Calculated properties

| compound | space group | method | volume per atom [Å³/atom] |
|---|---|---|---|
| CaLaCuTe3 | P21/m | r2SCAN | 32.1 |